Simulation summary

According to r2SCAN, MgScAl6 (space group P4/mmm, #123) (remark: doubtful: the k-mesh, or the interpolation on it, may be too coarse) has a lattice constant c of 4.094 Å, a shortest distance from Mg to its first shell of neighbours of 2.889 Å and a longest distance from Mg to its first shell of neighbours of 2.897 Å.